Simulation summary

B2 HfPt (space group Pm-3m) was studied in r2SCAN, where its partial DOS of Hf 5d states at EF per eV and Hf atom equals 0.88 and its partial DOS of Pt 5d states at EF per eV and Pt atom equals 0.31.
MnPt₅Zn₄ (space group No. 123) was studied in r2SCAN, where its partial DOS of Mn 3d states at EF per eV and Mn atom equals 0.21, its partial DOS of Pt 5d states at EF per eV and Pt atom equals 0.18 and its partial DOS of Zn 3d states at EF per eV and Zn atom equals 0.009.
Within r2SCAN, Fe₄Ni₃Pd (space group No. 51) is found to have a partial DOS of Fe 3d states at EF per eV and Fe atom of 0.66, a partial DOS of Ni 3d states at EF per eV and Ni atom of 0.36 and a partial DOS of Pd 4d states at EF per eV and Pd atom of 0.18.
Within r2SCAN, La₄B₄Cl₅ (space group No. 12) is found to have a partial DOS of La 5d states at EF per eV and La atom of 0.11, a partial DOS of La 4f states at EF per eV and La atom of 0.031, a partial DOS of B 2p states at EF per eV and B atom of 0.063 and a partial DOS of Cl 3p states at EF per eV and Cl atom of 0.005.